Sr3Ga3Ge2SbO14 [P321]
functional: r2SCAN meta-GGA
ε_s: 13.1

SrGaP [P4/nmm]
functional: r2SCAN meta-GGA
lowest ω_opt(Γ) (< 0 if imaginary): -63.37 cm⁻¹

CsRb2InBr2Cl2 [P2/m]
functional: r2SCAN meta-GGA
remark: doubtful
direction-averaged hole mass m_h (harmonic mean): 2.203 m0

wurtzite MgTe [P63mc], +1.5% biaxial strain in the (0001) plane
functional: HSE06 hybrid DFT
lowest ω_opt(Γ) (< 0 if imaginary): 42.71 cm⁻¹

Nb3Ru4Al [I4/mmm]
functional: DFT (PBEsol)
bulk elastic modulus: 251 GPa

HfSi2GeSe8 [Cmm2]
functional: SCAN
remark: doubtful: it includes the strain energy of another functional's geometry
heat of formation: -0.32 eV/atom

yttrium oxide (Y2O3) [R-3c]
functional: PET-OMAD-S (machine-learned potential)
bulk elastic modulus: 145 GPa
expt.: Y2O3 (cubic, Ia-3): bulk modulus 150 GPa

Zr5MoSi4 [P4/m]
functional: PET-OMAD-S (machine-learned potential)
volume per atom: 17.5 Å3/atom